Simulation summary

compound; space group; theory; remark; configurational energy relative to the ordered Cm structure containing 0% unlike pairs [meV per atom]
ordered Al0.5In0.25Ga0.25Se0.5S0.5; P1, #1; r2SCANh; doubtful: it includes the strain energy of another functional's geometry; -7.958